Q: What does RPBE give for a near-interface Al-O bond in amorphous Al2O3/SnO(001) (0.4 Å into the amorphous Al2O3 from interface 1, total charge 0, reaction: Al-O + HF → Al-F + H-O) (remark: one path at one site in one model; the bonds that change differ from those named; an end point may not be fully relaxed; may include a change elsewhere in the stack; more than one step, with one saddle converged; HSE06 and r2SCAN have different tops; not checked against measurements)?
A: The reverse barrier is 0.99 eV.

Q: What does DFT-HSE06 give for a non-defective Ga-O bond near the Al2SiO5-on-GaN(0001) interface (0.1 Å into the amorphous Al2SiO5 from interface 1, the Ga face, (0001), of GaN against Al2SiO5, total charge 0, reaction: Ga-O + H2 → Ga-H + H-O) (remark: one path at one site in one model; the products have a lower arrangement; not checked against measurements)?
A: The reverse barrier is 0.30 eV and the reaction energy (final less initial state) is 0.88 eV.